{"formula": "MoPt2SiGe2", "sg": "Pmc21", "xc": "SCAN+rVV10", "density of states within about 0.4 eV of the Fermi level [states/eV per atom]": 0.227}
{"formula": "hexagonal Ag5 Se1", "sg": "P6̄2m", "xc": "LDA", "density of states within about 0.4 eV of the Fermi level [states/eV per atom]": 0.206}